{"formula": "orthorhombic ZrMgO3", "sg": "#62", "xc": "r²SCAN", "r2SCAN E_g w/o SOC [eV]": 4.56}
{"formula": "cubic Co4Ba3Ge4", "sg": "#217", "xc": "r²SCAN", "μ_0M [T]": 0.094, "degree of spin polarisation at the Fermi energy [%]": -54}
{"formula": "monoclinic PtSbS4", "sg": "#12", "xc": "r²SCAN+rVV10", "absorptive part of the interband relative permittivity at 0.5 eV": 4.9, "absorptive part of the interband relative permittivity at 0.75 eV": 7.2, "absorptive part of the interband relative permittivity at 1 eV": 5.0, "absorptive part of the interband relative permittivity at 1.25 eV": 3.0, "absorptive part of the interband relative permittivity at 1.5 eV": 2.1, "absorptive part of the interband relative permittivity at 2 eV": 4.7}
{"formula": "orthorhombic VBaO3Cl", "sg": "#62", "xc": "r²SCAN", "electron m* (∥ b) [m_0]": 1.9, "electron effective mass along a [m_0]": 6.2, "m_e* along c [m_0]": 9.7}
{"formula": "monoclinic V2GaBiS6", "sg": "#11", "xc": "r²SCAN+rVV10", "hole effective mass along [100] [m_0]": 0.90, "b-axis hole effective mass [m_0]": 2.2}
{"formula": "orthorhombic SnY3Te2", "sg": "#71", "xc": "r²SCAN+rVV10", "ρ × λ (worst axis) [×10⁻¹⁶ Ω m²]": 28.4}
{"formula": "Y3Cu2Zn4", "sg": "C2/m", "xc": "r²SCAN", "spectral position of the reflectivity minimum [nm]": 410, "reflectance at the dip [%]": 28}
{"formula": "Ba2Au7Ge", "sg": "P-4m2", "xc": "r²SCAN", "calculated bandgap [eV]": 0.0}